Calculated properties

RPBE//rev-vdW-DF2 run on H2 on Ni/Si-terminated NiSi(111) with 6.9 preadsorbed Cl atoms/nm², in-plane cell area 1.16 nm² (remark: the same calculation in rev-vdW-DF2 missed its lab check on clean surfaces) finished: adsorption energy (negative if bound) = 0.02 eV, change in adsorption energy from the clean surface (positive if weaker) = 0.01 eV
vdW-DF2 run on perfluoro-1,3-butadiene on the bare Cu(100) surface, undissociated, 0.99 molecules/nm² (remark: the same calculation in r2SCAN+rVV10 missed its lab check) finished: adsorption energy (negative if bound) = -0.33 eV
optB88-vdW//rev-vdW-DF2 run on SiClI3/CoSi2(110) with mixed Co/Si termination (remark: the same calculation in rev-vdW-DF2 missed its lab check) finished: adsorption energy (negative if bound) = -1.20 eV, formation energy (against HCl(g), SiH4(g), HI(g) and H2(g)) = -4.03 eV
rev-vdW-DF2 run on atomic I coadsorbed with a pre-existing CO adlayer (3.0 nm⁻²) on Si-terminated Mo3Si(110), in-plane cell area 1.35 nm² (remark: this method missed its lab check on clean surfaces) finished: adsorption energy (negative if bound) = -2.63 eV, change in adsorption energy from the clean surface (positive if weaker) = -0.07 eV
optB88-vdW//rev-vdW-DF2 run on NbBr5/Si-terminated NbSi2(10-12) with an Br precoverage of 6.5 nm⁻², in-plane cell area 1.53 nm² (remark: the same calculation in rev-vdW-DF2 missed its lab check on clean surfaces; the surface itself rearranges) finished: adsorption energy (negative if bound) = -0.76 eV
rev-vdW-DF2 run on H2O adsorbed on Rh(211) precovered with 2.8 CH2CHCH2 per nm², 1.07 nm² cell (remark: this method missed its lab check on clean surfaces) finished: adsorption energy (negative if bound) = -0.45 eV, change in adsorption energy from the clean surface (positive if weaker) = 0.20 eV
HSE06-D3//r2SCAN+rVV10 run on SiH2Cl2 adsorbed on hydroxylated α-Al2O3(1-102), with 4.1 terminal OH and 4.1 bridging OH per nm², coverage 0.82 per nm², intact (remark: not checked against measurements; at best metastable, as a reacted form is lower in r2SCAN+rVV10) finished: adsorption energy (negative if bound) = -1.77 eV
rev-vdW-DF2 run on AlH(CH3)2 adsorbed on Al-terminated γ-TiAl(110) precovered with 4.4 N(CH3)2 per nm², in-plane cell area 1.37 nm² (remark: this method missed its lab check on clean surfaces; the layer rearranges into a higher form than its reference, and a lower one may exist; an adsorbed state may be short-lived) finished: adsorption energy (negative if bound) = -0.77 eV, change in adsorption energy from the clean surface (positive if weaker) = 0.82 eV
rev-vdW-DF2 run on CH3 adsorbed on Al-terminated RuAl(100) precovered with 2.5 acac per nm², 1.61 nm² cell, acac: acetylacetonate (remark: this method missed its lab check on clean surfaces) finished: adsorption energy (negative if bound) = -2.31 eV
RPBE//rev-vdW-DF2 run on HCOOH adsorbed on Ru(10-15) precovered with 2.2 tmm per nm², 1.35 nm² cell, tmm: trimethylenemethane (remark: the same calculation in rev-vdW-DF2 missed its lab check on clean surfaces; the layer rearranges into a lower form than its reference; an adsorbed state may be short-lived; the search may have missed a lower arrangement of the layer) finished: adsorption energy (negative if bound) = -0.38 eV, change in adsorption energy from the clean surface (positive if weaker) = 0.14 eV
rev-vdW-DF2 run on pyridine adsorbed on the clean Ni(100) surface, undissociated, 1.04 molecules/nm² (remark: the same calculation in r2SCAN+rVV10 missed its lab check) finished: adsorption energy (negative if bound) = -2.42 eV
rev-vdW-DF2 run on CH3CHCH2* on Al/Rh-terminated RhAl(110) precovered with 5.9 Al(CH3)/nm², in-plane cell area 1.01 nm² (remark: this method missed its lab check on clean surfaces) finished: adsorption energy (negative if bound) = -0.20 eV